Nb1 Ni9 Ti2 Zr3 (Cm) was studied in DFT-r2SCAN, where its Nb–neighbour distance averaged over the 12 closest atoms equals 2.719 Å and its Zr–neighbour distance averaged over the 12 closest atoms equals 2.744 Å.